DFT results

compound  space group  system  functional  remark  formation energy [eV]
Fe5Ga7Zr  Cm  neutral Zr-on-Fe antisite defect (next to 4 Fe and 6 Ga), 26-atom simulation cell, with respect to the elemental phases  SevenNet-0 (machine-learned potential)  -  0.2
BeH2  I-42d  neutral F interstitial, 48-atom cell, from the pure elements  DFT (PBEsol)  -  -2.2
Zr4AlGe7  C2  neutral Ge vacancy (site 1 of 5), 48-atom cell, from the pure elements  GAM  doubtful: it includes the strain energy of another functional's geometry  3.3
NbO6ScSr2  C2/m  neutral O interstitial, 30-atom simulation cell, with respect to the elemental phases  HSE06 hybrid DFT  doubtful: it includes the strain energy of another functional's geometry  1.2
Cr3Se4  P-1  neutral Se-on-Cr antisite (site 2 of 2), 28-atom cell, Cr-rich  PET-OMat-S (machine-learned potential)  doubtful  3.2
N3WY  Pmc2_1  neutral N interstitial, 30-atom simulation cell, with respect to the elemental phases  r2SCAN+D3(BJ)  doubtful: it includes the strain energy of another functional's geometry  2.8
CeCr2CSi2  P4/mmm  neutral Ce vacancy, 24-atom cell, from the pure elements  rMS-RPBEl  doubtful: it includes the strain energy of another functional's geometry  4.7
LuNaO8Pd6  Pm-3  neutral O vacancy, 32-atom simulation cell, with respect to the elemental phases  BEEF-vdW  -  2.7
AlO4V  P2/c  neutral O vacancy (next to 2 Al and 1 V), 24-atom simulation cell, with respect to the elemental phases  DFT (PBEsol)  -  4.2
AsBaO5Sc  C2/c  neutral Sc vacancy, 32-atom simulation cell, with respect to the elemental phases  vdW-DF2  doubtful: it includes the strain energy of another functional's geometry  12.2
In7P4As2Sb  Cm  neutral In-on-P antisite (site 4 of 4), 42-atom cell, from the pure elements  SevenNet-l3i5 (machine-learned potential)  -  1.4
Ti3Cu  P4/mmm  neutral Ti vacancy (next to 12 Ti), 32-atom cell, Cu-rich  DFT (PBEsol)  -  2.9
Bi9CaLa2  P4/mmm  neutral La vacancy, 24-atom simulation cell, with respect to the elemental phases  HSE06 hybrid DFT  doubtful: it includes the strain energy of another functional's geometry  3.2
AlGa6N3P4  R3m  neutral N-on-P antisite defect (site 2 of 4), 56-atom simulation cell, with respect to the elemental phases  DFT-LDA  doubtful: it includes the strain energy of another functional's geometry  -0.2
In5GaP3As3  Pm  neutral Ga interstitial, 24-atom cell, from the pure elements  vdW-DF-cx  doubtful: it includes the strain energy of another functional's geometry  2.0
As2C2Hf3V  P3m1  neutral interstitial H atom, 32-atom simulation cell, with respect to the elemental phases  DFT (PBEsol)  -  0.3
BiK3O4  P-1  neutral O interstitial, 32-atom simulation cell, with respect to the elemental phases  TM  doubtful: it includes the strain energy of another functional's geometry  0.3
PtS6SnTi  Cm  neutral Ti interstitial, 27-atom simulation cell, with respect to the elemental phases  MACE-MPA-0 (machine-learned potential)  doubtful: it includes the strain energy of another functional's geometry  -2.1
In4GaP2Sb3  P1  neutral P vacancy (next to 4 In), 30-atom cell, from the pure elements  PET-MAD-S 1.6 (machine-learned potential)  -  2.4
NbS6Te2W3  Cm  neutral S vacancy (site 2 of 6), 24-atom simulation cell, with respect to the elemental phases  HSE06+D3(BJ)  doubtful: it includes the strain energy of another functional's geometry  4.1
Al4MgO7  C2/c  neutral O vacancy (site 3 of 4), 48-atom simulation cell, with respect to the elemental phases  DFT-LDA  doubtful: it includes the strain energy of another functional's geometry  6.8
FPb3Sr5  Fmmm  neutral F interstitial, 36-atom simulation cell, with respect to the elemental phases  r2SCAN meta-GGA  -  -4.7
ordered In0.5Ga0.5S0.25Se0.75  P1  neutral Se vacancy (site 4 of 6), 32-atom simulation cell, with respect to the elemental phases  DFT-LDA  doubtful: it includes the strain energy of another functional's geometry  2.4
Hf6N2O  P-31m  neutral Hf vacancy, 27-atom simulation cell, with respect to the elemental phases  r2SCAN-L  doubtful: it includes the strain energy of another functional's geometry  3.4